Calculated properties

α-In2Se3-type monolayer In2Se2Te (Se-In-Te-In-Se, bottom to top), lowest structure found in 2×1 supercell search, polar lattice, SG P21; r²SCAN+rVV10 (remark: not checked against measurements; only roughly relaxed, and may have returned to the polar or another known form); energy relative to the polar phase: -52.00 meV per 5-atom cell; unsigned electrostatic potential step across it: 0.02 V; thickness from atomic positions (z_max − z_min): 6.76 Å
single-layer Al2O3 with an α-In2Se3-type structure, octahedrally coordinated cations with a centred middle anion (AbCaB), lattice of the polar phase; r²SCAN (remark: not checked against measurements); energy relative to the polar phase: 49.75 meV per 5-atom cell
AlInSe3 quintuple layer of α-In2Se3 type (Se-In-Se-Al-Se from the top), ref. polar phase with the 4-coordinated metal on the bottom, AbCaB stacking with both metals 6-coordinated and the central anion centred, fully relaxed lattice; LDA (remark: not checked against measurements); energy relative to the polar phase: 50.95 meV per 5-atom cell
AlGaTe3 quintuple layer of α-In2Se3 type (Te-Ga-Te-Al-Te from the top), ref. polar phase with the 4-coordinated metal on the bottom, AbCaB stacking with both metals 6-coordinated and the central anion centred, fully relaxed lattice; GGA-PBEsol (remark: not checked against measurements; rough, as the gap is nearly or fully closed; the gap closes away from the polar form, so it's sensitive to the k-mesh; the polar form is unstable); energy relative to the polar phase: -79.65 meV per 5-atom cell
GaInSSe2 monolayer of the α-In2Se3 structure type, stacked Se-Ga-S-In-Se upward from the bottom, ref. polar phase with the 4-coordinated metal on the bottom, AbCaB stacking with both metals 6-coordinated and the central anion centred, fully relaxed lattice; r²SCAN (remark: not checked against measurements); energy relative to the polar phase: 700.34 meV per 5-atom cell
GaInSeTe2 monolayer of the α-In2Se3 structure type, stacked Te-Ga-Se-In-Te upward from the bottom, reversed state with the fourfold cation uppermost, in-plane lattice held at the polar value, polar state having the fourfold cation beneath; r²SCAN (remark: not checked against measurements; the gap closes away from the polar form, so it's sensitive to the k-mesh; the reversed form is unstable); energy relative to the polar phase: 554.50 meV per 5-atom cell
α-In2Se3-type monolayer of Ga2S2Se (S-Ga-S-Ga-Se from the bottom), AbCaB (6-fold/6-fold, centred middle anion) vs. polar phase with 4-fold metal at bottom, cell fixed at the polar one; r²SCAN+rVV10 (remark: not checked against measurements); energy relative to the polar phase: 532.78 meV per 5-atom cell
single-layer α-In2Se3-structured In2SSe2 with atomic planes S/In/Se/In/Se from the bottom up, polar form taken as the one with the 4-coordinated metal below, here a different polar stacking, AbBaC, at that form's lattice constant; LDA (remark: not checked against measurements); energy relative to the polar phase: 6.49 meV per 5-atom cell